Simulation summary

OH-terminated α-cristobalite SiO$_2$(101) with 4.9 single Si-OH groups per nm², band of the bend of OH bonded to Si (mixed with the Si-O stretch of OH bonded to Si; motion of the slab's own bonds; the 3rd highest in wavenumber of 3 such; one mode per cell) at the reacting site after the step O-H* + Mo(NtBu)2(NMe2)2 → O-Mo(NtBu)2(NMe2)* + HNMe2, simulation cell of 1.6 nm² by r2SCAN+rVV10 (remark: the product may have lower forms) → proportion of the band due to the named motion 57 %
In_Si near the a-SiO$_2$/a-InGaZnO$_4$ interface, site in the amorphous SiO$_2$ film, 0.3 Å off interface 2, CN = 4 (O) by TASK (remark: one site in one model; involves a charge at which the stack's own anions bond to each other; the same calculation in HSE06 missed its lab check) → effective correlation energy U for defect charge q = 0 0.82 eV
reaction SiCl$_4$* → SiCl$_3$* + Cl* on Si-terminated NbSi$_2$(10$\bar{1}$2) precovered with 9.1 Cl per nm², A = 1.53 nm² by harmonic transition-state theory on RPBE//rev-vdW-DF2 (remark: the surface itself rearranges; the layer rearranges into a lower form than its reference; the layer has a lower arrangement that the search missed; the barrier may be too high, as the path starts above the reactants' lowest state; counts from the reactant's rearranged layer; the top may be too high, as its layer is in a higher form than the reactant's; the search may have missed a lower arrangement of the layer; may include a further rebuilding of the surface; the barrier may be too low, as DFT didn't follow the whole path; may be too fast, as any rise to the separated fragments isn't counted; the reactant is unbound in this method, so this means little) → log10 of the forward rate coefficient in s⁻¹ at 200 °C -17.7, log10 of the forward rate coefficient in s⁻¹ at 300 °C -12.4, log10 of the forward rate coefficient in s⁻¹ at 400 °C -8.6
rhombohedral TiZrPb$_2$O$_6$ (space group R3m), point defect $\mathrm{Ca_{Zr}}$ by hybrid DFT (HSE06) (remark: this charge state isn't settled) → d$_{NN}$(Ca–O) at q = +2 2.20 Å, off-center distance of the Ca dopant, charge state +2 0.10 Å, d$_{NN}$(Ca–O) at q = -2 2.17 Å, off-center distance of the Ca dopant, charge state -2 0.09 Å
hydroxylated α-Al2O3(0001), with 15.3 bridging OH per nm², reaction O-H* + InEt3 → O-InEt2* + C2H6 (first ligand exchange), 1.37 nm² cell by RPBE//r2SCAN+rVV10 (remark: r2SCAN+rVV10 missed its lab check on barriers) → reaction barrier with respect to the adsorbed initial state 1.18 eV, energy of the activated complex with the isolated reactants taken as zero 1.50 eV, reverse barrier height measured from the adsorbed product state 1.88 eV, overall barrier height including desorption, max(E$_j$ − E$_i$) over all states i and later states j 1.50 eV
free-standing rutile (P42/mnm) TiO$_2$(110) slab with 6 cation layers, 2×1 cell, bare, 1 Al on Ti sites and 1 F on O sites per 38 Å² cell, dopants in the middle layers by r2SCAN+rVV10 (remark: not checked against measurements) → nearest Al–F separation 1.89 Å, average change in bond vectors far from the dopants 0.01 Å
ferroelectric TaLiO$_3$ (space group R3c), point defect $\mathrm{Re_{Ta}}$, chemical potentials referenced to the elemental phases by hybrid DFT (HSE06) (remark: a hybrid suits this metal reservoir poorly; not checked against measurements) → formation energy at the VBM for charge state -2 14.43 eV
the reaction SiH4* → SiH3* + H* on Mo(110) precovered with 1.7 acac per nm², 1.75 nm² cell, acac: acetylacetonate by harmonic transition-state theory on r2SCAN+rVV10//rev-vdW-DF2 (remark: the same calculation in rev-vdW-DF2 missed its lab check on clean surfaces' barriers; an adsorbed state may be short-lived; the search may have missed a lower arrangement of the layer; no saddle, as the path falls straight to the products) → log10 of the reverse reaction rate per site in s⁻¹ at unit coverages and 300 °C 6.5